DFT results

compound; case; method; remark; stable charge state at the a-Si3N4 VBM [e]; stable charge q with the Fermi energy at the amorphous Si3N4 conduction-band edge [e]
N_O near the SiO2/Si3N4 interface; interface 2, depth 5.2 Å into a-SiO2, 2 silicon neighbors; HSE; "one site in one model; shallow levels aren't counted"; 0.00; -1